Within DFT-r2SCAN, interstitial C in m-hafnium oxide (spin state with total moment 0 μB for defect charge +4 and 1 μB for defect charge +3, metastable form of the defect at charge +3) (remark: one charge is never the lowest (negative U); such energies were too low in their lab check) is found to have an optical ionization energy (vertical) for electron detrapping from charge +3 of 2.03 eV.